Simulation summary

1. In3SbP2 (I-4m2), (110) plane strained biaxially by -1%: PET-OMat-S (machine-learned potential) V/N 29 Å³/atom